Simulation summary

| crystal | symmetry | method | result |
|---|---|---|---|
| SrMg2ZnIn4 | R-3m, #166 | DFT (r2SCAN) | formation energy per atom -0.20 eV/atom |
| NiIn(BO3)2 | P-1, #2 | r2SCAN+U | absolute value of eQV_zz/h at the indium nucleus 162 MHz; frequency of the uppermost In NQR line 26.9 MHz; zz component of the B electric-field-gradient tensor in its principal axis system 2.75 ×10²¹ V/m²; asymmetry parameter η of the B EFG tensor 0.14; absolute value of eQV_zz/h at the boron nucleus 2.70 MHz; frequency of the uppermost B NQR line 1.36 MHz |
| Mg2Co3O8 | P63mc | r2SCAN+U | distance to the convex hull 79 meV per atom; calculated density 4.60 g/cc |
| Ta5W | C2/m, #12 | DFT (r2SCAN) | average net Bader charge per Ta atom 0.17 e; average net Bader charge per W atom -0.86 e |
| Zr3Al | Pmmn, #59 | DFT (r2SCAN) | unscreened Drude plasma energy 2.76 eV; unscreened plasma energy (minimum over polarisation directions) 2.28 eV; lowest plasmon energy 16.05 eV; α_s (opaque sample) 40 %; T_lum (film thickness 10 nm) 19 %; width of the energy range where the principal components of Re ε differ in sign 0.00 eV |
| NaTiIO6 | P-31c, #163 | DFT (r2SCAN) | hole effective mass in the ab plane 4.5 m₀; hole effective mass along the c axis 23 m₀ |
| Ni2Pt2Cu3 | C2/m, #12 | DFT (r2SCAN) | PDOS(E_F) of nickel 3d orbitals per eV per atom of Ni 1.09; PDOS(E_F) of platinum 5d orbitals per eV per atom of Pt 0.58; PDOS(E_F) of copper 3d orbitals per eV per atom of Cu 0.20 |
| Na3Sn2TaSe6 | C2/m | r2SCAN+rVV10 | average Bader volume of Na 9.6 Å³; average Bader volume of Sn 22.0 Å³; average Bader volume of Ta 14.0 Å³; average Bader volume of Se 34.2 Å³ |